DFT results

* amorphous InGaZnO4, O atom (bonded to 2 In, 1 Ga and 1 Zn; 3.54 Å from the defect) at interstitial H (charge -1; as a hydroxyl; nearest metals Zn at 2.5 Å, Zn at 2.5 Å, Ga at 2.7 Å, In at 2.9 Å and Ga at 3.0 Å): HSE06 on r2SCAN geometries (remark: such values missed their lab check; a learned potential made the glass; it may ionize in a larger cell; metals trap two of the electrons, and in HSE06 such forms are almost never as stable as charge +1) ¹⁷O QCC (C_Q) 1.75 MHz